| formula | system | method | length of the new Ge-Cl bond in the product [Å] | length of the new Ge-H bond in the product [Å] |
|---|---|---|---|---|
| Ge(111) with a single hydrogen atom chemisorbed on each first-layer germanium atom | etch step (*Ge)2GeF2 + HCl(g) → (*Ge)GeClF2 + *GeH (HCl breaking the Ge-Ge back bond; once the site has reacted with 1 HF), 1.25 nm² supercell | r²SCAN+rVV10 | 2.16 | 1.54 |